Compound & Space group & Theory & Remark & Average electronic part of the relative permittivity & Mean long-wavelength refractive index \\
\hline
Na2Tl2Se5S & Cm & r2SCAN & doubtful: it relaxed to a cell whose proportions differ from the given one's by over 8% & 7.887 & 2.808 \\